Simulation summary

We ran LDA on rescaled PBEsol geometries on the step along [001] on the (110) surface of Rh (Fm-3m) (unreconstructed, one layer high) (remark: not checked against measurements; not converged with the slab's thickness or the k-mesh; not resolved from the numerical error) and found that its inverse-square step repulsion constant A (A/w² contribution to the step energy per length at separation w) is 103 meV Å.
We ran LDA on rescaled PBEsol geometries on an open-type step running in the [11-2] direction on the (111) facet with nitrogen termination of TiN (#225) (no reconstruction, monolayer-high) (remark: not checked against measurements; may include a rearrangement that the flat terrace's cell can't make; the unreconstructed terrace may be unstable against steps; fitted to a few narrow terraces) and found that its inverse-square step repulsion constant A (A/w² contribution to the step energy per length at separation w) is 3345 meV Å.